Simulation summary

Na2PdH6 [Fm-3m] by GGA-PBEsol (remark: without LO-TO splitting) => maximum zone-center phonon frequency (no LO-TO splitting) 1965 1/cm
ZrNiSi2 [Cmcm] by GGA-PBEsol (remark: without LO-TO splitting) => maximum zone-center phonon frequency (no LO-TO splitting) 501 1/cm
Y2PtAs2 [P6_3mc, hexagonal] by GGA-PBEsol (remark: without LO-TO splitting) => maximum zone-center phonon frequency (no LO-TO splitting) 223 1/cm
RuCuAl3 [I4mm] by MACE-MPA-0 (machine-learned potential) (remark: without LO-TO splitting) => maximum zone-center phonon frequency (no LO-TO splitting) 386 1/cm
W3GeSi5 [I4mm, tetragonal] by PET-MAD-S 1.6 (machine-learned potential) (remark: without LO-TO splitting) => maximum zone-center phonon frequency (no LO-TO splitting) 446 1/cm
In2MnTeO8 [Cmmm, orthorhombic] by PET-OMat-S (machine-learned potential) (remark: without LO-TO splitting) => maximum zone-center phonon frequency (no LO-TO splitting) 710 1/cm
NbVMo2 [Fm-3m, cubic] by PET-MAD-S 1.6 (machine-learned potential) (remark: without LO-TO splitting) => maximum zone-center phonon frequency (no LO-TO splitting) 217 1/cm
BeTlCl3 [C2/m] by GGA-PBEsol (remark: without LO-TO splitting) => maximum zone-center phonon frequency (no LO-TO splitting) 618 1/cm
Sn6S2SeTe3 [C2/m] by GGA-PBEsol (remark: without LO-TO splitting) => maximum zone-center phonon frequency (no LO-TO splitting) 153 1/cm
Y2Rh2Au [P4/mbm, tetragonal] by GGA-PBEsol (remark: without LO-TO splitting) => maximum zone-center phonon frequency (no LO-TO splitting) 211 1/cm
CrIrCo2 [Cmcm, orthorhombic] by PET-OMat-S (machine-learned potential) (remark: without LO-TO splitting) => maximum zone-center phonon frequency (no LO-TO splitting) 273 1/cm
RuIr3Co [C2/m, monoclinic] by SevenNet-0 (machine-learned potential) (remark: without LO-TO splitting) => maximum zone-center phonon frequency (no LO-TO splitting) 226 1/cm
ScMnRuSi2 [I-4m2, tetragonal] by PET-OMat-S (machine-learned potential) (remark: without LO-TO splitting) => maximum zone-center phonon frequency (no LO-TO splitting) 459 1/cm
Sc2TiZn3 [P4/mmm, tetragonal] by PET-MAD-S 1.6 (machine-learned potential) (remark: without LO-TO splitting) => maximum zone-center phonon frequency (no LO-TO splitting) 217 1/cm
YAlCO [P6_3mc, hexagonal] by GGA-PBEsol (remark: without LO-TO splitting) => maximum zone-center phonon frequency (no LO-TO splitting) 772 1/cm
RhCo3 [P4/mmm] by MACE-MPA-0 (machine-learned potential) (remark: without LO-TO splitting) => maximum zone-center phonon frequency (no LO-TO splitting) 222 1/cm
RbGaSbH [P3m1, trigonal] by GGA-PBEsol (remark: without LO-TO splitting) => maximum zone-center phonon frequency (no LO-TO splitting) 1561 1/cm
strontium diphosphate (Sr2P2O7) [C2/m, monoclinic] by SevenNet-0+D3(BJ) (machine-learned potential) (remark: without LO-TO splitting) => maximum zone-center phonon frequency (no LO-TO splitting) 1067 1/cm
LaYAl2 [P4/mmm, tetragonal] by PET-MAD-S 1.6 (machine-learned potential) (remark: without LO-TO splitting) => maximum zone-center phonon frequency (no LO-TO splitting) 219 1/cm
MgLaPd4In2 [R-3m] by PET-OMAD-S (machine-learned potential) (remark: without LO-TO splitting) => maximum zone-center phonon frequency (no LO-TO splitting) 306 1/cm
Mg2RhAl3 [P6_3/mmc, hexagonal] by GGA-PBEsol (remark: without LO-TO splitting) => maximum zone-center phonon frequency (no LO-TO splitting) 478 1/cm
WNi2Cu [P4/mmm] by SevenNet-l3i5 (machine-learned potential) (remark: without LO-TO splitting) => maximum zone-center phonon frequency (no LO-TO splitting) 268 1/cm
Pb5Sn2S7 [P-1] by GGA-PBEsol (remark: without LO-TO splitting) => maximum zone-center phonon frequency (no LO-TO splitting) 220 1/cm
MgZrAg [P4/nmm, tetragonal] by MACE-MPA-0 (machine-learned potential) (remark: without LO-TO splitting) => maximum zone-center phonon frequency (no LO-TO splitting) 208 1/cm